DFT results

At the DFT (r2SCAN) level, BiGa8As7 (F-43m) shows a κ_lat along the a axis at 300 K from the phonon Boltzmann equation in r2SCAN of 18.41 W m⁻¹ K⁻¹, a lattice contribution to the thermal conductivity along b at 300 K (Boltzmann transport, r2SCAN meta-GGA) of 18.41 W m⁻¹ K⁻¹, a lattice thermal conductivity κL in the c direction at 300 K from the phonon BTE with the r2SCAN functional of 18.41 W m⁻¹ K⁻¹, a Λ50 at 300 K (phonon BTE, r2SCAN) of 112.7 nm, an isotopically pure average lattice thermal conductivity at 300 K (r2SCAN, BTE) of 18.65 W m⁻¹ K⁻¹ and a 4ph scattering rate Γ_4ph normalised by the total rate for heat-carrying modes at 300 K (BTE with r2SCAN force constants) of 9.0 %.
At the r2SCAN+rVV10 level, tetragonal bismuth oxide bromide (P4/nmm) shows a κ_lat along the a axis at 300 K from the phonon Boltzmann equation in r2SCAN of 4.90 W m⁻¹ K⁻¹, a lattice contribution to the thermal conductivity along b at 300 K (Boltzmann transport, r2SCAN meta-GGA) of 4.90 W m⁻¹ K⁻¹, a lattice thermal conductivity κL in the c direction at 300 K from the phonon BTE with the r2SCAN functional of 0.97 W m⁻¹ K⁻¹, a Λ50 at 300 K (phonon BTE, r2SCAN) of 19.8 nm, an isotopically pure average lattice thermal conductivity at 300 K (r2SCAN, BTE) of 3.61 W m⁻¹ K⁻¹ and a 4ph scattering rate Γ_4ph normalised by the total rate for heat-carrying modes at 300 K (BTE with r2SCAN force constants) of 12.8 %.
At the DFT (r2SCAN) level, Li2KP (Pmmn) shows a κ_lat along the a axis at 300 K from the phonon Boltzmann equation in r2SCAN of 4.75 W m⁻¹ K⁻¹, a lattice contribution to the thermal conductivity along b at 300 K (Boltzmann transport, r2SCAN meta-GGA) of 2.64 W m⁻¹ K⁻¹, a lattice thermal conductivity κL in the c direction at 300 K from the phonon BTE with the r2SCAN functional of 1.70 W m⁻¹ K⁻¹, a Λ50 at 300 K (phonon BTE, r2SCAN) of 8.2 nm, an isotopically pure average lattice thermal conductivity at 300 K (r2SCAN, BTE) of 3.09 W m⁻¹ K⁻¹ and a 4ph scattering rate Γ_4ph normalised by the total rate for heat-carrying modes at 300 K (BTE with r2SCAN force constants) of 11.0 %.
According to r2SCAN+rVV10, ZnHg2Te2S (Cmc21) has a κ_lat along the a axis at 300 K from the phonon Boltzmann equation in r2SCAN of 0.56 W m⁻¹ K⁻¹, a lattice contribution to the thermal conductivity along b at 300 K (Boltzmann transport, r2SCAN meta-GGA) of 0.59 W m⁻¹ K⁻¹, a lattice thermal conductivity κL in the c direction at 300 K from the phonon BTE with the r2SCAN functional of 0.61 W m⁻¹ K⁻¹, a Λ50 at 300 K (phonon BTE, r2SCAN) of 22.3 nm, an isotopically pure average lattice thermal conductivity at 300 K (r2SCAN, BTE) of 0.59 W m⁻¹ K⁻¹ and a 4ph scattering rate Γ_4ph normalised by the total rate for heat-carrying modes at 300 K (BTE with r2SCAN force constants) of 34.1 %.